Calculated properties

At the r2SCAN+rVV10 level, orthorhombic Mg2Cd3Se2Te3 (space group Imm2) shows a computed min. direct gap of 1.496 eV.
According to HISS, rhombohedral CdZn4Se2Te3 (11-20) (space group R3m) (film 6.3 angstroms in thickness) has a computed min. direct gap of 2.911 eV.